First-principles data

Within HISS, a pair made of Zr at the Hf position and H in an interstitial position in monoclinic HfO2 (total spin moment of 1 μB in the 0 charge state and 0 μB in the -1 charge state, with a metastable structure in the -1 charge state) (remark: one charge is never the lowest (negative U); a lower electronic state was found; the host also self-traps holes; such values missed their lab check) is found to have a vertical emission energy for radiative hole capture at charge state -1 of 5.46 eV.